Computed values

Calculations on the (11-20) surface of ScInGaN₃ (P3m1, no. 156) (6.3 Å film) with r²SCAN (remark: doubtful: it includes the strain energy of another functional's geometry) yield a surface energy per unit area of 1.95 J/m².
Calculations on a (0001) film of LiHg3 (about 7 Å thick, with Zn for the outermost Hg) with GGA-PBEsol yield a vacuum work function of 3.80 eV.
With LDA+U, we obtain for H₂CuSO₅ (P-1, no. 2) a computed bandgap energy of 1.60 eV.
With LAK, we obtain for SrCaScVO₆ (I-4, no. 82) (remark: doubtful) a reciprocal of the direction-averaged inverse hole effective mass of 1.645 m_0.
With r²SCAN, we obtain for TaVC₂ (P4/mmm, no. 123) an atomic volume of 10.2 Å³/atom.
Calculations on Nb_Li× (site 2 of 2) in Li₂TaNbS₆ (R3, no. 146) (30-atom cell) with HSEsol yield a computed ε(lowest unoccupied) − ε(highest occupied) of 0.000 eV.
Calculations on C (Fd-3m, no. 227) with LDA yield an a-axis lattice constant of 3.528 Å, a density of 3.633 g/cm³, an average distance from each atom to its closest neighbor of 1.528 Å and a mean bond length at the C site for 4-fold coordination of 1.528 Å. When it is measured, a = 3.57 Å (diamond, natural diamond) and the density is 3.5 g/cm³ (diamond (bort)).
With GGA-PBE, we obtain for Va_Ti× in Ti₂Zr₃Al (R32, no. 155) (24-atom cell) an average DOS within approximately ±0.4 eV of the Fermi level of 1.273 states/eV per atom.
Calculations on the (100) surface of beta-SbO₂ (C2/c, no. 15) (8.7 Å film) with r²SCAN yield a vacuum work function of 7.11 eV.
With r²SCAN, we obtain for Va_Sn× (site 3 of 3) in Au₅CuSn₆ (P-3m1, no. 164) (36-atom cell) an average DOS within approximately ±0.4 eV of the Fermi level of 0.342 states/eV per atom.
Calculations on a neutral Cs vacancy in Cs2PdI6 (Fm-3m) (36-atom cell) with GGA-PBE yield a maximum site-projected spin moment of 0.045 μ_B.
Calculations on the (100) surface of beta-MnO₂ (P4₂/mnm, no. 136) (4.5 Å film) with SevenNet-0 (machine-learned potential) (remark: not the ground state) yield a surface energy per unit area of 0.91 J/m².